DFT results

Al4GdNd3O12 (Pm) by PBE+U -> formation enthalpy -3.7 eV/atom
Ge2Ni3RuSi2 (Pm) by DFT (PBEsol) -> formation enthalpy -0.5 eV/atom
GaN2Y (I41/amd) by DFT (PBEsol) -> formation enthalpy -0.9 eV/atom
Ag3P7Pb (P21/m) by DFT (PBEsol) -> formation enthalpy 0.0 eV/atom
InAg3O2 (Cmme) by DFT (LDA) -> formation enthalpy -0.2 eV/atom
O3W (Pbca) by RPBE (remark: doubtful: it includes the strain energy of another functional's geometry) -> formation enthalpy -2.0 eV/atom [experiment: O3W (P21/c): formation enthalpy -201.45 kcal/mol (298 K, yellow form)]
CuLi2S2 (I-4) by PBE+D3(BJ) (remark: doubtful: it includes the strain energy of another functional's geometry) -> formation enthalpy -0.8 eV/atom
CrHfTa2W2 (C2/m) by DFT (r2SCAN) -> formation enthalpy 0.1 eV/atom
PbSrHfTiO6 (F-43m) by LAK (remark: doubtful: it includes the strain energy of another functional's geometry) -> formation enthalpy -3.2 eV/atom
CaO6PbZr2 (I-42m) by DFT (PBE) -> formation enthalpy -2.9 eV/atom
AgB2NaSe4 (I422) by PET-OMAD-S (machine-learned potential) -> formation enthalpy -0.2 eV/atom
CaIn2 (Fd-3m) by DFT (PBEsol) -> formation enthalpy -0.4 eV/atom